With DFT (r2SCAN), we obtain for the (111) surface of Ba2Ag2O5 (Pbam) a surface formation energy of 0.9 J m-2. Calculations on the Zr₅Ni₆Sn₅(103) surface (I4̄m2, No. 119) (ISPIN = 1) with DFT (r2SCAN) yield a surface formation energy of 1.9 J m-2. With r2SCAN+rVV10, we obtain for the InN(213̄0) surface (P6₃mc, No. 186) a surface formation energy of 1.8 J m-2. Calculations on the (211) surface of HfNi12Zn3 (Im-3m) with DFT (r2SCAN) yield a surface formation energy of 2.2 J m-2. With r2SCAN+rVV10, we obtain for the (001) surface of Na7Mg8CdOF23 (Pm) a surface formation energy of 0.8 J m-2. Calculations on the (100) surface of AuAl (C2/m) with DFT (r2SCAN) yield a surface formation energy of 0.8 J m-2. With DFT (r2SCAN), we obtain for the (0001) surface of ThHf2N2 (R-3m) a surface formation energy of 2.0 J m-2. With DFT (r2SCAN), we obtain for the (210) surface of MnP-type WP (Pnma) a surface formation energy of 1.8 J m-2. Calculations on the (10-17) surface of AlRhO3 (R-3) with DFT (r2SCAN) yield a surface formation energy of 2.0 J m-2. With DFT (r2SCAN), we obtain for the (116) surface of Y3Ge8 (Immm) a surface formation energy of 0.8 J m-2. With r2SCAN+rVV10, we obtain for the Pt₂BP₇F₂₄(110) surface (Pm, No. 6) a surface formation energy of 0.1 J m-2. Calculations on the Cs₂Hg₂I₄Br₂·H₂O(102̄) surface (Pc, No. 7) with r2SCAN+rVV10 yield a surface formation energy of 0.2 J m-2. Calculations on the Pb₂Ta₂O₇(0001) surface (R3̄m, No. 166) with DFT (r2SCAN) yield a surface formation energy of 0.3 J m-2. Calculations on the Al₅As₃S₃(101̄) surface (P2₁, No. 4) with r2SCAN+rVV10 yield a surface formation energy of 0.7 J m-2. Calculations on the Sr₂Ir₅Ga₂(101̄7) surface (R3̄m, No. 166) with DFT (r2SCAN) yield a surface formation energy of 1.5 J m-2. Calculations on the Ni₄As₃P₂(101̄0) surface (P6̄m2, No. 187) (ISPIN = 1) with DFT (r2SCAN) yield a surface formation energy of 0.9 J m-2.